Calculated properties

With PBEsol, we obtain for the lead titanium tin oxide Pb2TiSnO6 (space group P4/mmm, no. 123) (at 10 GPa) a change in cell volume of -4.955 %. With PBE, we obtain for chalcopyrite magnesium silicon nitride (at 2.5 GPa) a change in cell volume of -1.397 %. With PBE, we obtain for Pb3Sn2Se2Te3 (space group I4mm, no. 107) (at 2 GPa) a change in cell volume of -4.950 %. With rVV10, we obtain for PbSiP2 (space group R3m, no. 160) (at 2 GPa) a change in cell volume of -5.376 %. With PBEsol, we obtain for the zinc indium aluminum oxide Zn3InAlO6 (space group R3m, no. 160) (at 3 GPa) a change in cell volume of -1.984 %. Calculations on molybdenum phosphide (space group P-6m2, no. 187) (at 1.5 GPa) with PBEsol yield a change in cell volume of -0.637 %. With PBEsol, we obtain for BaMn2SnO6 (space group P4/mmm) (at 6 GPa) a change in cell volume of -3.156 %. With PBE, we obtain for AlB2-type tantalum diboride (space group P6/mmm, no. 191) (at 2 GPa) a change in cell volume of -0.654 %. Calculations on the molybdenum rhenium selenide MoReSe4 (space group P-6m2, no. 187) (at 4.5 GPa) with PBE+D3(BJ) yield a change in cell volume of -6.432 %. With LDA, we obtain for calcium tin oxide (space group R3m, no. 160) (at 8 GPa) a change in cell volume of -4.707 %. With rev-vdW-DF2, we obtain for the tin zinc oxide Sn3ZnO4 (space group R3m, no. 160) (at 0.5 GPa) a change in cell volume of -0.942 %. Calculations on the lead mercury tin telluride Pb2HgSn2Te5 (space group P4mm, no. 99) (at 4 GPa) with r2SCAN yield a change in cell volume of -7.432 %. Calculations on InB2As3 (space group P-6m2, no. 187) (at 1 GPa) with PBE+D3(BJ) yield a change in cell volume of -2.099 %. With r2SCAN, we obtain for Lu2ScAlO6 (space group I4/m) (at 16 GPa) a change in cell volume of -6.891 %. With rev-vdW-DF2, we obtain for InGaSbCl (space group P3m1, no. 156) (at 3 GPa) a change in cell volume of -20.82 %. Calculations on In2Al4N5Sb (space group P3m1) (at 3 GPa) with rev-vdW-DF2 yield a change in cell volume of -3.039 %. Calculations on intermetallic PdAuAgBi (space group R-3m, no. 166) (at 5 GPa) with PBE yield a change in cell volume of -4.403 %. With rev-vdW-DF2, we obtain for MgSnSSe (space group P-6m2) (at 4.5 GPa) a change in cell volume of -14.35 %. With PBE+D3(BJ), we obtain for PbZnTe2 (space group P-6m2) (at 1.5 GPa) a change in cell volume of -6.689 %. Calculations on PbGe2C (space group P3m1, no. 156) (at 0.5 GPa) with rev-vdW-DF2 yield a change in cell volume of -0.763 %. With PBEsol, we obtain for Ag2Ni3SbO8 (space group R-3m, no. 166) (at 4 GPa) a change in cell volume of -2.462 %. With PBEsol, we obtain for L11 NiCu (space group R-3m, no. 166) (at 3 GPa) a change in cell volume of -1.431 %. With LDA, we obtain for InScZnO4 (space group R3m) (at 8 GPa) a change in cell volume of -4.255 %. With PBEsol, we obtain for intermetallic Eu2CdZn (space group P4/mmm, no. 123) (at 2 GPa) a change in cell volume of -4.377 %. Calculations on Co2Pt3Si10 (space group I4/mmm) (at 1.5 GPa) with r2SCAN yield a change in cell volume of -0.822 %. Calculations on MoSTe (space group R3m, no. 160) (at 2 GPa) with PBE+D3(BJ) yield a change in cell volume of -3.203 %. Calculations on CdZnO2 (space group R3m) (at 8 GPa) with PBEsol yield a change in cell volume of -5.901 %. Calculations on GaBNSb (space group R3m) (at 9 GPa) with PBEsol yield a change in cell volume of -6.867 %. With r2SCAN, we obtain for the lithium thorium nitride Li2ThN2 (space group P-3, no. 147) (at 9 GPa) a change in cell volume of -6.534 %. With r2SCAN, we obtain for MgCd2S3 (space group P63mc) (at 6 GPa) a change in cell volume of -7.968 %. Calculations on Pb5C3Ge2 (space group P3m1, no. 156) (at 1.5 GPa) with r2SCAN yield a change in cell volume of -3.544 %. With PBEsol, we obtain for the hafnium zirconium niobium oxide HfZr2NbO8 (space group P-4m2, no. 115) (at 8 GPa) a change in cell volume of -3.574 %.